Computed values

Mn incorporated on the Si sublattice in beta-silicon nitride (charge 0, spin 3/2, about Cs symmetry, nucleus: Si with 4 N at 1.72 to 1.74 Å, 3.07 Å from the atom with the most spin) was studied in hybrid DFT (HSE06) (remark: the isotropic part lacks core polarization), where its A$_{iso}$(²⁹Si) equals -2.61 MHz and its anisotropic part b of the silicon-29 hyperfine interaction (where A∥ = a + 2b) equals -0.61 MHz.
Within r2SCAN+rVV10, Y-doped antipolar orthorhombic Pbca HfO$_{2}$ with 18.8% Y on the cation sites and 4.69% charge-compensating O vacancies on the O sites (stress-free, one quasi-random Hf26Y6O61 cell) (remark: not checked against measurements; the polar phase is strongly distorted; a more distorted form of the stress-free antipolar phase is lower) is found to have an energy referenced to the polar Pca21 structure of 2.5 meV per formula unit.
A C atom (in C3H9Si; bonded to 3 H and Si; one of 3 alike) of reacted SiMe3(NHSiMe3) (split into C3H9Si (on O) and C3H10NSi (on Zr)) on pristine ($\bar{1}$11) facet of m-ZrO$_{2}$ (coverage 0.75 per nm²) was studied in r2SCAN on r2SCAN+rVV10 geometries (remark: other products may be lower), where its initial-state Bader charge of C (no core hole) equals -0.73 e, its final-state Bader charge of C, including the core-hole charge equals -1.40 e, its Bader electrons gained by the adsorbate upon core-hole creation (overestimates the charge transfer) equals 0.11 and its initial-state ΔBE(C 1s) range across like atoms (max − min) equals 0.17 eV.
the gas-phase dissociative electron attachment e⁻ + InMe3(SMe2) → InMe3⁻ + Me2S was studied in B2GP-PLYP-D3(BJ)//ωB97X-D3(BJ) (remark: not checked against measurements), where its thermochemical onset at 0 K equals 0.41 eV.
A Ga atom (neighbours O at 1.80, 1.81, 1.84 and 1.93 Å; nearest metal Zn at 3.07 Å; 4.36 Å from the defect) at an O vacancy (charge +1; the missing O was bonded to 2 Ga and 1 Zn; nearest metals Ga at 1.7 Å, Ga at 2.2 Å, Ga at 3.1 Å, Zn at 3.3 Å and Zn at 3.4 Å) in In-Ga-Zn oxide (amorphous, 1:1:2 metal atomic ratio) was studied in HSE06 on r2SCAN geometries (remark: not checked against measurements; a learned potential made the glass; this method's Ga and In couplings were 30 to 70% too small in two measured radicals; the isotropic part lacks core polarization; this form is never the stable one in HSE06), where its isotropic average Tr(A)/3 of the ⁶⁹Ga hyperfine tensor equals 89.0 MHz, its ⁶⁹Ga hyperfine tensor principal component with the smallest absolute value equals 85.0 MHz, its principal ⁶⁹Ga hyperfine coupling constant of intermediate magnitude equals 85.0 MHz and its ⁶⁹Ga HFC tensor principal value of greatest magnitude equals 97.0 MHz.
Within scalar-relativistic LDA, an isolated pair of neutral Y and Xe atoms (lowest electronic state found, head-on collision, by centre-of-mass energy) (remark: not checked against measurements) is found to have a distance of closest approach at 1 eV of 2.513 angstrom, a distance of closest approach at 3 eV of 2.258 angstrom, a distance of closest approach at 10 eV of 1.939 angstrom, a distance of closest approach at 30 eV of 1.626 angstrom, a distance of closest approach at 100 eV of 1.275 angstrom and a distance of closest approach at 300 eV of 0.971 angstrom.
W_Al at the Σ3 (112)[1$\bar{1}$0] STGB in CsCl-type NiAl (substituting for Al 1.3 Å from the boundary plane, one solute atom per 0.80 nm²) was studied in DFT (r2SCAN) (remark: not checked against measurements), where its E$_{seg}$ vs. substitutional solute in bulk NiAl (E$_{seg}$ < 0: segregation favored) equals -0.15 eV.
Within B3LYP-D4/C-PCM, the first transition state in the aqueous cleavage of the Si-O bond of Si(OSiH3)(OH)2-OSiH3 (a cluster model of SiO2) by water (helped by NH4⁺) (3 further explicit waters, etchant at 1 mol/L, associative path; at this point: Si-O forms) is found to have a Si–O_LG distance (LG: leaving group) of 1.688 angstrom, an absolute value of the imaginary frequency of 115 cm^-1, a Si-O distance (forming bond) of 2.288 angstrom and an angle between the forming bond and the leaving-group bond of 179 °.
Pca2₁ ZrO$_{2}$ with 6.25% Gd on cation sites, compensated by vacancies on 1.56% of O sites (clamped to the polar phase's (111) plane at +2% biaxial strain, in its own lowest orientation, one quasi-random Zr30Gd2O63 cell) was studied in r2SCAN+rVV10, where its volume per cation site equals 35.17 Å^3 and its mean of the two in-plane normal stresses (positive in tension) equals 6.2 GPa.
Within r2SCAN+rVV10, the reaction Cl* + H* → HCl(g) (recombinative desorption) at an atom of a step's edge and a top atom bonded to it (Si-Cl and C-H) on otherwise H-passivated 4H-SiC(000$\bar{1}$) surface with bilayer-high steps (2.62 nm² cell) (remark: the saddle may be that of another motion) is found to have a ZPVE correction to the activation barrier of -0.14 eV.
Within transition-state theory on r2SCAN+rVV10, tetrakis(dimethylamido)hafnium adsorbed on a full inhibitor layer of tris(dimethylamino)(methyl)silane (bound by SiMe(NMe2)3 + H* → SiC5H15N2* + C2H7N; 1.4 per nm²), less one molecule per cell, on a-SiO$_{2}$ with a surface OH coverage of 4.1 per nm² (1.45 nm² cell, gas at 10 Pa) (remark: not checked against measurements; one patch of a glass that a learned potential made; the slab has a lower form; with estimated vibrations) is found to have a log10 of the fractional coverage of physisorbed or chemisorbed intact molecules in equilibrium with the gas at 250 °C, not counting reactions of -4.1.
An In atom (bonded to 5 O; 3.83 Å from the defect) at an O vacancy holding one H (charge +1; as H on metal; the missing O was bonded to 2 In, 1 Ga and 1 Zn; nearest metals Ga at 1.9 Å, In at 2.4 Å, In at 2.5 Å, Zn at 2.6 Å and In at 3.4 Å) in amorphous In-Ga-Zn oxide (In:Ga:Zn = 3:1:1) was studied in DFT (r2SCAN) (remark: not checked against measurements; a learned potential made the glass; without the cell's charged background, about 0.2 eV higher per unit of positive charge; with the core hole its sign may differ), where its In 1s BE shift (initial state only) vs. mean In BE of the defect-free film equals -0.07 eV and its defect-induced initial-state shift in the In 1s binding energy of the same atom equals 0.27 eV.
Y-doped Pbcn HfO$_{2}$ (6.25 cat.% Y) with compensating O vacancies on 1.56% of O sites (stress-free, one quasi-random Hf30Y2O63 cell) was studied in DFT (r2SCAN) (remark: not checked against measurements), where its calculated VBM–CBM gap (counting any defect levels) equals 3.93 eV.
the gas-phase dissociative ionization e⁻ + GaMe(NHtBu) → GaMe⁺ + NHtBu + 2 e⁻ was studied in r2SCAN-D4//ωB97X-D3(BJ) (remark: not checked against measurements), where its thermochemical onset at 0 K equals 9.64 eV.
WO2Cl2 adsorbed on hydroxylated α-Al2O3(0001), with 15.3 bridging OH per nm² (coverage 0.73 per nm², intact) was studied in ωB97M-V//r2SCAN+rVV10 (remark: not checked against measurements; a bond of the surface opens), where its adsorption energy (negative if bound) equals -1.21 eV.
Within HSE06+D3(BJ), a Se vacancy near the interface of h-BN on monolayer WSe2 (1.6 Å into the monolayer WSe2 from interface 2, at a site bonded to 3 W) (remark: one site in one model; not converged with the cell's size; this method missed its lab check) is found to have an ε(0/-1) − E$_{VBM}$ (monolayer WSe$_{2}$) of 1.26 eV, a transition level below conduction band of monolayer WSe2 (0/-1) of 0.49 eV, a transition level above valence band of h-BN (0/-1) of 2.76 eV and a transition level below conduction band of h-BN (0/-1) of 2.77 eV.
Within DFT (r2SCAN), an O atom (bonded to 2 Ga and 1 Zn; 2.88 Å from the defect) at an O vacancy holding two H (charge +2; as one H on metal and a hydroxyl; the missing O was bonded to 2 In and 1 Ga; nearest metals Ga at 1.8 Å, In at 2.3 Å, In at 2.4 Å, Ga at 3.2 Å and In at 3.4 Å) in low-density a-InGaZnO$_{4}$ (ρ = 5.24 g/cm³) (remark: not checked against measurements; a learned potential made the glass; without the cell's charged background, about 0.2 eV higher per unit of positive charge; with the core hole its sign may differ) is found to have an O 1s BE shift (initial state only) vs. mean O BE of the defect-free film of -0.07 eV and a defect-induced initial-state shift in the O 1s binding energy of the same atom of 0.48 eV.
the reaction of Al(CH$_{3}$CH(CH$_{2}$)CH$_{3}$)2* with CuI* to form Al(CH$_{3}$CH(CH$_{2}$)CH$_{3}$)2I* and Cu* on aluminum-terminated θ-CuAl$_{2}$(001) was studied in rev-vdW-DF2 (remark: this method puts whole depositions too far uphill; the surface itself rearranges), where its reaction energy with each species adsorbed separately equals 0.04 eV.
The reaction O-H* + HfCl4 → O-HfCl3* + HCl at a full inhibitor layer of acetylacetone (enol) (bound by Hacac + OH* → C5H7O2* + H2O; 3.3 per nm²) on a-HfO$_{2}$ with a surface OH coverage of 6.7 per nm² (1.19 nm² cell, gas at 10 Pa) was studied in transition-state theory on rev-vdW-DF2//r2SCAN+rVV10 (remark: not checked against measurements; from a constrained structure, not a true saddle; one patch of a glass that a learned potential made; the top may be a constrained point on the way into the layer; with estimated vibrations), where its log10 of the net turnover frequency in s⁻¹ at 150 °C, neglecting competing reactions equals -8.7, its log10 of the net turnover frequency in s⁻¹ at 250 °C, neglecting competing reactions equals -7.4 and its log10 of the net turnover frequency in s⁻¹ at 350 °C, neglecting competing reactions equals -6.4.
Within PBEsol on r2SCAN geometries, vacancy-assisted Si migration in TaN (tantalum nitride) [P$\bar{6}$m2] (on Ta's site, paired with a vacancy of Ta) (remark: not checked against measurements; a structure wasn't relaxed in its final electronic state) is found to have a solute–vacancy binding energy (positive = attractive) of 0.92 eV.
Ru incorporated on the In sublattice in bixbyite indium oxide (charge +2, spin 3/2, on the In site with 6 O at a mean 2.18 Å, about S6 symmetry, nucleus: In with 6 O at 2.10 to 2.33 Å, 3.36 Å from the atom with the most spin, mean of 6 alike) was studied in hybrid DFT (HSE06) (remark: the sign means little, as η is near 1), where its C$_{Q}$(¹¹⁵In) equals 176 MHz and its η equals 0.95.
the reaction C6H6* → cyclo[CCHCHCHCHCH]* + H* on Si-terminated Mo3Si(110) was studied in rev-vdW-DF2 (remark: not checked against measurements), where its reaction energy with each species adsorbed separately equals 0.20 eV.
An O atom (bonded to 1 In and 2 Zn; to 1 In and 3 Zn without the defect; 2.73 Å from the defect) at an O vacancy (charge +2; the missing O was bonded to 1 In, 1 Ga and 2 Zn; nearest metals In at 2.2 Å, Zn at 2.6 Å, Zn at 2.8 Å, Ga at 2.9 Å and Zn at 3.0 Å) in amorphous In-Ga-Zn oxide (In:Ga:Zn = 5:1:6) was studied in DFT (r2SCAN) (remark: such values missed their lab check; a learned potential made the glass; the structure isn't a minimum in HSE06), where its ¹⁷O QCC (C_Q) equals 4.84 MHz and its quadrupole asymmetry parameter η equals 0.54.
an isolated pair of neutral Tc and Cs atoms (lowest electronic state found, head-on collision, by centre-of-mass energy) was studied in scalar-relativistic Hartree-Fock (remark: not checked against measurements), where its distance of closest approach at 3000 eV equals 0.517 angstrom.
the reaction SiCl2N(CH3)2* → N(CH3)2* + SiCl2* on Si-terminated hexagonal MoSi2(10-11) was studied in optB88-vdW//rev-vdW-DF2 (remark: not checked against measurements), where its reaction energy with each species adsorbed separately equals -0.16 eV.
Within DD-r2SCAN, an interstitial W atom in wurtzite gallium nitride (net spin 0 μB at charge +4 and 1 μB at charge +3, in a metastable form at charge +4) is found to have a (4+/3+) charge transition level above the VBM of 1.04 eV and a (4+/3+) charge transition level below the CBM of 2.65 eV.
Within ωB97M-V//ωB97X-D3(BJ), the gas-phase dissociative ionization e⁻ + CuCp(NMe3) → Cu(NMe3) + Cp⁺ + 2 e⁻ (remark: not checked against measurements) is found to have a thermochemical onset at 0 K of 11.63 eV.
the gas-phase dissociative ionization e⁻ + TiCp(OMe)3 → TiCp(OMe)2⁺ + OCH3 + 2 e⁻ was studied in PBE0-D3(BJ)//ωB97X-D3(BJ) (remark: not checked against measurements), where its thermochemical onset at 0 K equals 9.73 eV.
the Au-rich antiphase boundary on (1 1 1) with displacement vector 1/2[1 0 0] in fluorite AuAl2 was studied in DFT (r2SCAN), where its excess volume per area (against the perfect crystal with as many atoms) equals -0.29 Å, its minimum Al-Al distance equals 2.98 angstrom, its nearest-neighbour Al–Au spacing (minimum) equals 2.55 angstrom and its minimum Au-Au distance equals 3.26 angstrom.
A C atom (in C6H15InN; bonded to 3 H and In) of reacted (3-dimethylaminopropyl)dimethylindium (split into C6H15InN (on Cu) and CH3 (on Cu)) on adsorbate-free Cu(111) (coverage 1.14 per nm²) was studied in r2SCAN+rVV10 (remark: other products may be lower), where its d(C–H) equals 1.09 angstrom, its d(C–In) equals 2.19 angstrom and its vertical offset Δz from the highest non-H atom of the pre-adsorption surface equals 3.6 angstrom.
gaseous WOI2⁻ (doublet, anion of: diiodooxotungsten) was studied in ωB97M-V//ωB97X-D3(BJ), where its electronic energy difference E(quartet) − E(doublet) equals 0.32 eV.
Within RPBE//rev-vdW-DF2, Al(CH3)2Br adsorbed on Mo(321) (remark: the same calculation in rev-vdW-DF2 missed its lab check on binding energies; some starts fell apart, so it may be short-lived) is found to have a G$_{ads}$ (harmonic), 10 Pa, 200 °C of -0.11 eV, a G$_{ads}$ (harmonic), 10 Pa, 300 °C of 0.18 eV and a G$_{ads}$ (harmonic), 10 Pa, 400 °C of 0.48 eV.